First-principles data

Q: What does r2SCAN on r2SCAN+rVV10 geometries give for a Si atom (in H2ISi; bonded to 2 H and I, and to F of the surface) of reacted SiH2I2 (split into FH2ISi (with F from the slab, with no bond to the surface) and I (on Si)) on Si(100)-(2×1), with one F on each dimer atom (coverage 0.85 per nm²) (remark: other products may be lower)?
A: The ground-state Bader charge of Si is 2.68 e, the Bader atomic charge q(Si) in the core-hole final state, hole charge counted is 1.84 e and the Bader electrons gained by the adsorbate upon core-hole creation (overestimates the charge transfer) is 0.24.

Task: estimate the TASK on r2SCAN+rVV10 geometries result for 2H-WSe2 (P63/mmc) with Cl on 1% of the Se sites (3.2×10²⁰ cm⁻³) (bulk layered crystal, periodic array of neutral dopants, at the undoped r2SCAN+rVV10 lattice, no spin-orbit coupling) (remark: the same calculation in HSE06 missed its lab check).
Answer: calculated ΔE_g (undoped host, same electron density, jellium background) -0.003 eV, electron optical mass in the jellium-doped pure host at equal carrier density 0.573 m0 and bare plasma energy of the jellium-doped host at the same electron density 0.881 eV

Q: What does LAK on r2SCAN geometries give for an In atom (bonded to 5 O; 3.92 Å from the defect) at an O vacancy (charge 0; the missing O was bonded to 4 In; nearest metals In at 2.0 Å, In at 2.0 Å, In at 2.5 Å, In at 2.6 Å and In at 3.3 Å) in amorphous In-Zn mixed oxide with a molar In-to-Zn ratio of 2:1 (remark: such values missed their lab check, which had only other elements; a learned potential made the glass; it may ionize in a larger cell; includes a lasting rearrangement of the glass)?
A: The ¹¹⁵In quadrupolar coupling constant C_Q is -228 MHz.

Q: What does r2SCAN+rVV10 give for an unsupported (011) nanosheet comprising 8 cationic layers of orthorhombic Pca21-Hf0.5Zr0.5O2 (polar axis c, Hf and Zr in alternate planes, with 1 × (O added as a peroxide) on each face per 37 Å² cell, faces named by its polarization as cut) (remark: not checked against measurements)?
A: The energy of the parent bulk crystal relative to the bulk monoclinic (P21/c) phase is 38.7 meV per cation.

Task: estimate the PBEsol (partly with r2SCAN force constants) + T-matrix result for C_Zr in monoclinic ZrO2 in P21/c (neutral, C relaxed off the site, like an interstitial beside a vacancy) (remark: not checked against measurements; the host's anharmonic force constants fit less well than usual).
Answer: lowest phonon resonance frequency (sharp or broad resonance) in the scattering phase shifts 5.5 THz

Q: What does rev-vdW-DF2 on r2SCAN+rVV10 geometries give for graphene (free-standing) with a six-atom, single-ring hole whose 6 rim atoms each bear one F, plus one O atom (remark: r2SCAN+rVV10 missed the one such barrier measured; only between two bound sites, not for getting free; partly strain, at r2SCAN+rVV10's lattice constant)?
A: The E_a for sheet penetration from the landing site is 0.92 eV.

Q: What does r²SCAN give for H diffusion along the symmetrical [1-10] tilt boundary (Σ = 3, (112) boundary plane) in face-centred cubic Ir (remark: this method missed its lab check)?
A: The solute segregation energy from the preferred site in bulk iridium (negative for binding) is -0.70 eV.

Q: What does r²SCAN give for bulk GaSb (F-43m) in which 1.56% of the gallium sites are occupied by magnesium (impurity density 2.7×10²⁰ cm⁻³) (periodic array of neutral dopants, at the undoped r2SCAN+rVV10 lattice)?
A: The mean lattice strain Δa/a on cell relaxation is 0.070 % and the Δa/a per unit doping concentration is 2.56 Å3.

Q: What does G0W0@ωB97X-D3(BJ)//ωB97X-D3(BJ) give for gaseous MoOFCl (name: chlorofluorooxomolybdenum) (remark: not checked against measurements)?
A: The binding energy of occupied level 1 counted down from the HOMO, degenerate levels counted once is 9.8 eV, the binding energy of occupied level 2 counted down from the HOMO, degenerate levels counted once is 10.2 eV, the binding energy of occupied level 3 counted down from the HOMO, degenerate levels counted once is 12.2 eV, the binding energy of occupied level 4 counted down from the HOMO, degenerate levels counted once is 12.3 eV, the binding energy of occupied level 5 counted down from the HOMO, degenerate levels counted once is 12.9 eV and the binding energy of occupied level 6 counted down from the HOMO, degenerate levels counted once is 13.1 eV.

Task: estimate the HSE06 on r2SCAN geometries result for a Zn atom (neighbours O at 1.90, 1.97 and 1.99 Å; H at 1.66 Å; nearest metal Zn at 2.63 Å; 1.66 Å from the defect) at an O vacancy holding one H (charge +1; as H on metal; the missing O was bonded to 2 In and 2 Zn; nearest metals Zn at 1.8 Å, In at 2.2 Å, In at 2.2 Å, Zn at 2.9 Å and Zn at 3.5 Å) in a-In–Ga–Zn–O with cation ratio In:Ga:Zn = 5:1:3 (remark: such values missed their lab check; a learned potential made the glass).
Answer: ⁶⁷Zn quadrupole coupling constant (C_Q) -17.2 MHz and quadrupolar asymmetry parameter η_Q 0.24

Task: estimate the TASK on r2SCAN geometries result for In2O3:Ge (Ia-3, [Ge] = 4.8×10²⁰ cm⁻³, 1.56% of In sites) (periodic array of neutral dopants, site beside 6 O, at the undoped r2SCAN lattice, site symmetry -3, no spin-orbit coupling) (remark: not checked against measurements; another form is close in energy, and other methods may prefer it).
Answer: valence-band shift ΔE_v relative to the undoped crystal, aligned at the host cores -0.005 eV, spectral weight retained by the valence band edge 95 %, Ge contribution to the valence band maximum 0.0 %, energy shift of the bottom of the conduction band on doping, with the cores of the host atoms lined up -0.080 eV, CBM spectral weight 99 % and Ge-projected weight of the conduction-band edge 1.4 %

Task: estimate the r²SCAN result for heavily carbon-doped BAs (F-43m, 2.3×10²¹ dopant atoms/cm³ on 6.25% of the boron sites) (periodic array of neutral dopants, at the undoped r2SCAN lattice, no spin-orbit coupling) (remark: not checked against measurements).
Answer: Fermi level referenced to the CBM in the charged, jellium-compensated undoped cell with as many conduction electrons 0.442 eV

Q: What does RPBE//rev-vdW-DF2 give for the reaction Ru(Me-amd)2(CO)2* → Ru(Me-amd)2(CO)* + CO* on Ru(10-15) precovered with 5.9 O per nm² (1.69 nm² cell, Me-amd: N,N'-dimethylacetamidinate) (remark: the layer rearranges into a higher form than its reference, and a lower one may exist; the search may have missed a lower arrangement of the layer; only an estimate, as no saddle converged; it binds differently on the clean surface)?
A: The change in transition-state energy from the clean surface, with both energies relative to the gas is 2.13 eV.

Q: What does LAK on r2SCAN geometries give for an O atom (bonded to 2 In, 1 Ga and 1 Zn; 2.55 Å from the defect) at an O vacancy (charge +2; the missing O was bonded to 4 In; nearest metals In at 2.0 Å, In at 2.6 Å, In at 2.6 Å, In at 2.7 Å and In at 3.6 Å) in amorphous In-Ga-Zn oxide (In:Ga:Zn = 4:1:1) (remark: such values missed their lab check; a learned potential made the glass; includes a lasting rearrangement of the glass)?
A: The C_Q (e²qQ/h) of ¹⁷O is -1.62 MHz.

Q: What does binary-encounter-Bethe (BEB) theory on Hartree-Fock orbitals with an ωB97M-V threshold give for gaseous Sb(NCO)3 (name: tris(isocyanato)antimony) (remark: not checked against measurements)?
A: The k_iz (Maxwellian, T_e = 2 eV) is 1.5e-16 m³/s, the k_iz (Maxwellian, T_e = 3 eV) is 1.6e-15 m³/s, the k_iz (Maxwellian, T_e = 5 eV) is 1.3e-14 m³/s and the k_iz (Maxwellian, T_e = 10 eV) is 8e-14 m³/s.

Task: estimate the r2SCAN+rVV10 result for ZB AlN containing 4.17% magnesium and 4.17% germanium (cation basis) (stress-free, one quasi-random Al44Mg2Ge2N48 cell).
Answer: Al effective coordination number 4.0, average bond length l_av of Al 1.890 Å, Ge effective coordination number 4.0, average bond length l_av of Ge 1.876 Å, Mg effective coordination number 4.0 and average bond length l_av of Mg 2.025 Å

Q: What does DD-r2SCAN give for the Ca_Al–La_Al pair in alpha-Al2O3 (in its lowest form at each charge) (remark: not checked against measurements)?
A: The V_rel (q = 0) is 28.4 Å3.

Q: What does DD-RSH-CAM give for Ga_Ti in Pb2ZrTiO6 in R3m?
A: The Ga dopant offset from the lattice site at q = +3 is 0.15 Å.

Q: What does r²SCAN give for an O atom (bonded to 1 In and 2 Ga; 3.22 Å from the defect) at an O vacancy (charge 0; the missing O was bonded to 2 Ga and 1 Zn; nearest metals Ga at 0.9 Å, Ga at 2.0 Å, Zn at 2.2 Å, Zn at 2.9 Å and Ga at 3.2 Å) in a-In–Ga–Zn–O with cation ratio In:Ga:Zn = 2:3:1 (remark: such values missed their lab check; a learned potential made the glass; includes a lasting rearrangement of the glass)?
A: The C_Q (e²qQ/h) of ¹⁷O is 5.22 MHz and the quadrupolar asymmetry parameter η_Q is 0.53.

Task: estimate the PBEsol (partly with r2SCAN force constants) + T-matrix and Boltzmann transport result for Ta_Ga in zinc-blende GaAs (charge +2, no free-carrier scattering, 1e20 defects/cm³) (remark: the same calculation in r2SCAN missed its lab check on dopants that give free carriers; from a small supercell, whose images affect the defect strongly).
Answer: LTC at 300 K with the defect modelled solely by its mass difference ΔM 23.2 W/m-K

Q: What does HSE06-D3(BJ)//r2SCAN+rVV10 give for the etch step SF4(g) → 3 F (each on 1 Si) + SF (on 1 N), with the surface's Si-N parted, and Si-N and Si-N formed (SF4 breaking its S-F bond) on bare β-Si3N4(0001) (1.50 nm² cell) (remark: the surface is metastable, as it has a lower form)?
A: The calculated thin-slab energy gap before the reaction step, taking surface states into account is 3.77 eV, the highest occupied orbital energy of the initial slab on the absolute vacuum scale is -6.76 eV, the energy of the lowest unoccupied state of the initial slab, referenced to vacuum is -2.99 eV and the calculated energy gap E_g of the thin slab with its surface states after reaction, before product desorption is 1.62 eV.

Q: What does ωB97M-V/C-PCM//B3LYP-D4 give for the aqueous oxidation of the Si-H bond of Si-H at a corner of a ten-atom cage cut from silicon and capped with H, as on a (111) face (a cluster model of silicon) by H2O2 with HF (3 further explicit waters, etchant at 1 mol/L, its parts already together, one-step oxidation) (remark: this method missed its lab check)?
A: The Gibbs free energy of activation ΔG‡ at 25 °C for the greatest climb from the reactants or any previously reached minimum is 150.2 kJ mol⁻¹ and the per-bond log10 TST rate (rate in s⁻¹) for 1 M preassociated etchant at T = 25 °C is -13.5.

Task: estimate the PBEsol ΔSCF on HSE06 geometries result for an In atom (bonded to 4 O at 2.06 to 2.35 Å and 1 C at 2.17 Å; bonded to the added C; 0.8 Å into the amorphous In3GaZn2O8 from the interface) at C on O's site with added H (charge +5; 0.7 Å into the amorphous In3GaZn2O8 from the interface) in a stack of bilayer of a-Al2O3 on top of a-In3GaZn2O8 (remark: atoms' shifts narrowly missed their lab check; one small model of the interface; includes a wider rearrangement of the stack; an unsure alignment; atoms move off their sites).
Answer: In 3d core-level shift relative to the same atom in the defect-free structure 0.37 eV, initial-state contribution to the In 3d core-level shift relative to the same atom without the defect 0.53 eV and In 3d ΔBE, final-state part (with defect minus without, same atom) -0.16 eV

Q: What does ωB97M-V//ωB97X-D3(BJ) give for the gas-phase dissociative ionization e⁻ + SeH(hmds) → Se(hmds)⁺ + H + 2 e⁻ (hmds: bis(trimethylsilyl)amido) (remark: not checked against measurements; a ground state's spin is unsure)?
A: The 0 K thermochemical threshold energy is 10.22 eV.